Calculated properties

| Compound | Space group | Method | Enthalpy of formation [eV per atom] |
|---|---|---|---|
| SrGeO3 (strontium metagermanate) | P212121 | DFT (r2SCAN) | -2.48 |
| HfTa2O7 | Aem2 | DFT-PBE | -2.88 |